First-principles data

| Formula | Symmetry | Functional | vL (polycrystal) [km/s] | Aggregate shear-wave velocity VS [km/s] | Debye temperature (elastic) [K] |
|---|---|---|---|---|---|
| ordered Ga0.25Al0.75Sb0.25As0.75 | Amm2 | PET-OMat-S (machine-learned potential) | 5.081 | 2.939 | 330.9 |
| Ge7C | P-43m | MACE-MPA-0 (machine-learned potential) | 4.645 | 2.312 | 285.0 |